Calculated properties

Cd diffusion within the Σ5 symmetric tilt grain boundary with (210) boundary plane and [001] tilt axis in fcc Cu
functional: RPBE
remark: the same calculation in r2SCAN missed its lab check
migration barrier of the pair of substitutional Cd and a vacancy on Cu sites (along [001]): 1.18 eV
migration barrier of the pair of substitutional Cd and a vacancy on Cu sites (along [1-20]): 1.18 eV